crystal & symmetry & system & theory & result \\
\hline
Pt3PdGe2Si2 & Pm & +1.6% uniaxial strain along [001] & LDA & density of states within about 0.2 eV of the Fermi level 0.269 states/eV per atom \\
CoVN$_2$ & R-3m, No. 166 & - & MACE-MPA-0 (machine-learned potential) & bulk modulus 195 GPa \\
alpha′-Ag$_3$In & Pm-3m, No. 221 & - & r²SCAN & bulk modulus 93 GPa \\
BaSrHfZrO$_6$ & P2/m, No. 10 & under an applied pressure of 8 GPa & r²SCAN & lattice constant a 5.759 Å; lattice constant b 4.131 Å; lattice constant c 5.762 Å; density 7.156 g/cm³; mean distance to the nearest neighbour 2.182 Å; shortest distance from O to its first shell of neighbours 2.044 Å \\